Calculations on Tl2Mo2TeO9 (C2/c) with r2SCAN+rVV10 yield a magnetic moment per atom of 0.00 μB per atom.

With DFT-r2SCAN, we obtain for SrGa2Te4 (I422) a magnetic moment per atom of 0.00 μB per atom.

With r2SCANh, we obtain for sulvanite Cu₃NbTe₄ (P-43m) a theoretical bandgap of 1.64 eV.

Calculations on nevskite (bismuth monoselenide) (P-3m1) with HSE06 with spin-orbit coupling yield a HSE06 band gap reduction due to spin-orbit coupling of 0.00 eV.

Calculations on the hexagonal YHf₂B₆ (11-21) surface (P6/mmm) with the study of adsorption in HSE06+D4 (starting from r2SCAN's structures) yield a ΔE_ads of H (HSE06-D4) of -1.19 eV.

With DFT-r2SCAN, we obtain for the hexagonal InTi₃N₂ (10-10) surface (P6₃/mmc) a r2SCAN E_ads(NH₃, molecular) of -0.93 eV.

With r2SCAN, against HSE06's band edges, we obtain for Pdᵢ in tetragonal MgGa₂GeN₄ (I-42m) a defect donor level below the conduction band edge of 0.36 eV, an energy of the defect's acceptor level (E_VBM = 0) of 3.07 eV and a deepest defect transition level, from the nearer of the VBM and CBM of 1.35 eV.

With DFT-r2SCAN, we obtain for monoclinic Er₂Co₃Si₅ (C2/c) a cell volume per atom of 14.3 Å³ per atom.

Calculations on tetragonal AgAlGeSe₄ (I-4) with DD-RSH-CAM with spin-orbit coupling yield a theoretical difference between the lowest direct and fundamental band gaps (E_dir − E_g) in DD-RSH-CAM of 0.00 eV.

With DFT-r2SCAN, we obtain for a neutral Cd vacancy in Li2CdGeS4 (Pmn21) a change in net magnetic moment per vacancy of 0.00 μB.

Calculations on OsSbTe (P21/c) with DFT-HSE06 yield a theoretical bandgap of 1.54 eV.

Calculations on the trigonal MgZrN₂ (10-13) surface (P3m1) with DFT-r2SCAN (remark: may be polar) yield a specific surface energy of 1.78 J m-2.

Calculations on hexagonal K₆MnTe₄ (P6₃mc) with r2SCAN+rVV10 yield a maximum atomic magnetic moment μ_max of 4.40 μB, a μ_0M of 0.00 T and a lowest energy among non-FM spin configurations, referenced to FM of -2 meV per magnetic atom.

With G0W0 from r2SCAN (with r2SCAN's spin-orbit coupling added), we obtain for K2MgHfO4 (P2/m) a theoretical minimum direct band gap (G0W0+SOC) of 6.32 eV and a theoretical offset of the smallest direct gap above the band gap in G0W0 with SOC of 0.00 eV.

Calculations on the orthorhombic SrTi₂O₅ (100) surface (Pnma) with DFT-r2SCAN yield a specific surface energy of 0.78 J m-2.

Calculations on hexagonal Gd₂Ni₃Si (P6₃/mmc) with DFT-r2SCAN yield a heat of formation of -0.54 eV per atom.

Calculations on monoclinic ordered ZnSiSb₁.₅P₀.₅ (C2) with DFT-r2SCAN (remark: no self-trapped carrier was found) yield a self-trapping energy E_ST of a hole of 0.00 eV.

Calculations on Y2AuTe (Cmcm) with r2SCAN+rVV10 yield a crystallographic density D_x of 7.90 g cm⁻³, a formation energy ΔE_cp relative to the most competing phases of 25 meV per atom, a cohesive energy (E_coh) of 5.00 eV per atom and a density of states at the Fermi energy of 0.48 per eV per atom.

With DFT-r2SCAN, we obtain for the orthorhombic Ca₃AlAs₃ (100) surface (Pnma) (remark: on (100), C next to Ca, H to As and Ca) a final-state energy for CH₄ dissociation onto adjacent sites (r2SCAN) of 1.32 eV.

With DFT-r2SCAN, we obtain for orthorhombic MnCoGe a crystallographic density D_x of 7.96 g cm⁻³, a formation energy ΔE_cp relative to the most competing phases of 21 meV per atom and a cohesive energy (E_coh) of 4.17 eV per atom.

Calculations on the tetragonal CoNiPt₂ (101) surface (P4/mmm) with DFT-r2SCAN yield an electron work function of 4.77 eV.

Calculations on hexagonal Tc₂N (P6₃/mmc) with DFT-r2SCAN yield a bulk elastic modulus of 366 GPa.

With r2SCAN, against HSE06's band edges, we obtain for Naᵢ in cubic ordered Mg₀.₇₅Hg₀.₂₅S (P-43m) a defect donor level below the conduction band edge of 0.30 eV, an energy of the defect's acceptor level (E_VBM = 0) of 2.82 eV and a deepest defect transition level, from the nearer of the VBM and CBM of 0.30 eV.

With DFT-r2SCAN, we obtain for rhombohedral GaCrO₃ (R-3) a modulus of elasticity in shear of 107 GPa and a Young's modulus E of 278 GPa.